Calculated properties

HISS run on Ag2ZnSiSTe3 (space group Cm) finished: V/N = 27.3 Å³ per atom
PET-MAD-S 1.6+D3(BJ) (machine-learned potential) run on KHS (space group P2₁/m, monoclinic) finished: V/N = 22.3 Å³ per atom